Computed values

## 4H-Ag (space group P6₃/mmc), P63/mmc before relaxation
GGA-PBE results
remark: doubtful
mean Fermi velocity: 13.71 10⁵ m/s
energy relative to the fcc structure: -3.81 meV/atom

## D022 VAl3 (space group I4/mmm), at 3 GPa
GGA-PBE results
mean Fermi velocity: 2.172 10⁵ m/s

## hcp Re (space group P6₃/mmc), at 7.5 GPa
r²SCAN results
remark: doubtful
mean Fermi velocity: 5.401 10⁵ m/s

## Au₃Cu (space group Pm-3m)
r²SCAN results
mean Fermi velocity: 9.603 10⁵ m/s

## L11 PtCu (space group R-3m)
GGA-PBE results
mean Fermi velocity: 7.272 10⁵ m/s
Drude plasma energy (mean over directions): 7.053 eV
Drude plasma energy (in the basal plane): 7.878 eV
Drude plasma energy (along c): 5.012 eV
resistivity times mean free path, ρλ (mean over directions): 8.216 10⁻¹⁶ Ω m²
resistivity times mean free path, ρλ (in the basal plane): 6.729 10⁻¹⁶ Ω m²

## NiAl₃ (space group P-6m2)
GGA-PBEsol results
remark: doubtful
mean Fermi velocity: 5.794 10⁵ m/s

## CsCl-type PdCu, (110) plane strained biaxially by +3%, remaining dimensions unchanged
GGA-PBEsol results
mean Fermi velocity: 3.690 10⁵ m/s
Drude plasma energy (mean over directions): 5.669 eV
resistivity times mean free path, ρλ (mean over directions): 9.241 10⁻¹⁶ Ω m²
energy relative to the unstrained cell: 27.84 meV/atom
mean in-plane stress, positive in tension: 10.48 GPa

## hcp Zn, (0001) plane strained biaxially by +2.4%, remaining dimensions unchanged
GGA-PBEsol results
mean Fermi velocity: 12.59 10⁵ m/s
Drude plasma energy (mean over directions): 9.135 eV
Drude plasma energy (in the basal plane): 8.177 eV
Drude plasma energy (along c): 10.80 eV
resistivity times mean free path, ρλ (mean over directions): 8.735 10⁻¹⁶ Ω m²
resistivity times mean free path, ρλ (in the basal plane): 10.17 10⁻¹⁶ Ω m²
observed: unstrained Zn (P63/mmc): plasma energy 10.01 eV

## L12 ScAl₃
GGA-PBEsol results
remark: doubtful
mean Fermi velocity: 7.516 10⁵ m/s

## Ba (space group Im-3m)
PBEsol+SOC results
remark: doubtful
mean Fermi velocity: 3.540 10⁵ m/s

## alpha-NiS (space group P6₃/mmc)
RPBE results
remark: doubtful
mean Fermi velocity: 3.395 10⁵ m/s

## nickeline (NiAs) (space group P6₃/mmc)
GGA-PBE results
remark: doubtful
mean Fermi velocity: 5.221 10⁵ m/s

## Cu3Au-type PdCu₃, ε_biax = +1.6% in the (001) plane
r²SCAN results
remark: doubtful
mean Fermi velocity: 7.452 10⁵ m/s

## AgMo₃ (space group P4/mmm)
GGA-PBE results
mean Fermi velocity: 3.246 10⁵ m/s

## CuIr (space group P-6m2)
vdW-DF-cx results
remark: doubtful
mean Fermi velocity: 3.049 10⁵ m/s

## L12 AuAg3 (space group Pm-3m)
GGA-PBEsol results
remark: doubtful
mean Fermi velocity: 10.72 10⁵ m/s